Simulation summary

With PBEsol, we obtain for a (010)-oriented surface of La₂Ni₂Ga [C2/c, monoclinic] (8.2 Å film) a work function of 3.08 eV. Calculations on the neutral Vac_Ba defect (10-fold site) in Ba₂ZnS₃ [Pnma, orthorhombic] (48-atom cell) with r2SCAN yield a mean outward shift of the defect site's first shell of neighbours of 0.018 Å and a largest shift of a host atom of 0.170 Å. With optB88-vdW, we obtain for the (010) surface of La2CoPtO6 [P21/c] (11.6 Å film) an ionization potential of 4.87 eV. With MACE-MPA-0 (machine-learned potential), we obtain for the neutral Vac_Ge defect (site 1 of 2) in 4H-GeC (32-atom cell, Ge-rich) a formation energy of 4.86 eV. Calculations on a (100) film of IrB (about 8 Å thick, with Co for the outermost Ir) with PBEsol yield a density of states within about 0.2 eV of the Fermi level of 0.652 states/eV per atom, a spin polarisation near the Fermi level of -4.46 % and a largest spin moment on one atom of 0.700 μB. Calculations on a (001)-oriented surface of ZrCo₄Ge₆ [I4̄2m, tetragonal] (4.3 Å film) with HSE06 yield a work function of 5.02 eV. With HSE06, we obtain for a (010)-oriented surface of Li₂BrI [Cm, monoclinic] (10.8 Å film) an ionization potential of 7.28 eV. Calculations on the Al_Si defect in Sr₂AgGeSi₂ [Fmmm, orthorhombic] (1 in 8) with vdW-DF3-opt1 (remark: doubtful: it includes the strain energy of another functional's geometry) yield a substitution energy of 0.39 eV. With HSEsol, we obtain for the Ta_Hf defect in HfFeZn₄ [F4̄3m, cubic] (1 in 4) (remark: doubtful: the moment doesn't fit the electron count, so bands are partly filled on this k-mesh) a calculated gap between filled and empty levels of 0.000 eV, a net spin moment of the cell of 7.75 μB and a largest spin moment on one atom of 3.050 μB. As measured, MgSe (zincblende, F-43m) has a band gap of 4.0 eV. With LDA, we obtain for rock-salt MgSe [Fm3̄m, cubic] a calculated band gap of 1.72 eV. Calculations on Zr substituting for Nb in CsNbCl6 [R-3m] (1 in 4) with vdW-DF yield a net spin moment of the cell of 0.974 μB and a largest spin moment on one atom of 0.118 μB. Calculations on a (110)-oriented surface of KBaHgSb [F4̄3m, cubic] (5.8 Å film) with PBEsol yield a surface energy of 0.33 J/m2. Calculations on the neutral Vac_K defect in RbK₂Cu₃As₂ [R3̄m, rhombohedral] (32-atom cell, from the pure elements) with PBEsol yield a formation energy of 1.71 eV. With HSE06, we obtain for Fe₅Co₂Pd₂Ni [P4/mmm, tetragonal] (remark: doubtful: it relaxed to a cell whose proportions differ from the given one's by over 8%) a density of states within about 0.4 eV of the Fermi level of 0.405 states/eV per atom, a spin polarisation near the Fermi level of -45.33 % and a largest spin moment on one atom of 3.580 μB. Calculations on HfNb2CN2 [I4mm] with r2SCAN yield a volume of 11.3 Å³/atom. With LMBJ, we obtain for the Ir_V defect in scheelite-type YVO₄ (25% Ir) a net spin moment of the cell of 2 μB and a largest spin moment on one atom of 1.218 μB.